Calculated properties

transition-state theory on optB88-vdW//r2SCAN+rVV10 (no better than guessing on published processes) run on pristine TiN(100) compared to amorphous Si₃N₄ bearing NH₂ (4.3 nm⁻²) and NH (4.3 nm⁻²), initial uptake of tricarbonyl(1,3-cyclohexadiene)ruthenium after the inhibitor bis(dimethylamino)dimethylsilane (100 Pa; a layer with a one-molecule gap in each cell wherever it stays), gas-phase precursor at a pressure of 10 Pa (remark: r2SCAN+rVV10 missed its lab check on sticking probabilities; first steps on ideal surfaces, not a film's selectivity; one patch of a glass that a learned potential made; the slab has a lower form; this approach missed its lab check on selectivity; uptake on TiN(100) is rough) finished: decades of uptake selectivity, TiN(100) over Si₃N₄, at 250 °C = 9.0